Calculated properties

According to HSE06 ΔSCF on r²SCAN+rVV10 geometries, a surface Ge atom (bonded to 3 Ge, and to Si of the adsorbate; 0.4 Å below the adsorbate-free surface's top heavy atom) beside intact adsorbed Si2Cl6 on adsorbate-free Ge(100) with buckled Ge-Ge dimers in a p(2×2) arrangement (coverage 0.78 per nm²) (remark: its lab check passed, but had no case like this; a 3p hole stands in for the 3d one; at best metastable, as a reacted form is lower) has an EB(Ge 3d5/2) (adsorbate-free surface E_vac = 0, calibrated to one experimental line) of 33.88 eV and a Ge 3d5/2 binding energy shift relative to the substrate peak of 0.06 eV.

At the RPBE ΔSCF on r²SCAN+rVV10 geometries level, a Ge atom (bonded to 4 Mo of the surface) of reacted GeCl4 (split into Ge (on Mo) and 4 × Cl (on Mo)) on clean Mo(110) surface (coverage 0.89 per nm²) (remark: its lab check passed, but had no case like this; a 3p hole stands in for the 3d one; other products may be lower) shows a Ge 3d5/2 core-level binding energy (CLBE, Fermi-level reference, aligned to one measured peak) of 28.03 eV.